According to ωB97X-D3(BJ), the transition state of the gas-phase protolysis Hf(N(CH3)2)3Cp + CH3OH → Hf(N(CH3)2)2(CH3O)Cp + HN(CH3)2 (on the singlet surface) has a d(Hf–N) of the breaking bond of 2.25 Å, a breaking-bond Hf-N MBO of 0.63, a d(H–O) of the breaking bond of 1.07 Å, a breaking-bond H-O MBO of 0.67, a length of the forming Hf–O bond of 2.37 Å and a Mayer bond order of the developing hafnium–oxygen bond of 0.43.